Computed values

Calculations on PbAu2Br4 (P-1) with r2SCAN+rVV10 yield a computed energy band gap of 1.31 eV.